First-principles data

alpha-alumina (R-3c), gallium–silicon complex (Ga(Al)–Si(Al)), net charge +1 e; r2SCAN (remark: such values missed their lab check, which had only other elements); initial-state Al 2p binding-energy shift from the perfect crystal (one atom 2.1 Å from the defect's centre): 0.41 eV; initial-state Al 2p binding-energy shift from the perfect crystal (one atom 4.0 Å from the defect's centre, the lower in value of 2 sorts there): 0.41 eV; initial-state Al 2p binding-energy shift from the perfect crystal (one atom 4.0 Å from the defect's centre, the higher in value of 2 sorts there): 0.47 eV
wurtzite aluminum nitride, beryllium–zirconium complex (Be(Al)–Zr(Al)), net charge 0 e; r2SCAN (remark: such values missed their lab check, which had only other elements); initial-state Al 2p binding-energy shift from the perfect crystal (mean over 2 atoms 2.7 Å from the defect's centre): 0.00 eV; initial-state Al 2p binding-energy shift from the perfect crystal (one atom 3.7 Å from the defect's centre): 0.15 eV; initial-state Al 2p binding-energy shift from the perfect crystal (mean over 2 atoms 4.0 Å from the defect's centre): -0.18 eV; initial-state Al 2p binding-energy shift from the perfect crystal (mean over 2 atoms 4.3 Å from the defect's centre): -0.20 eV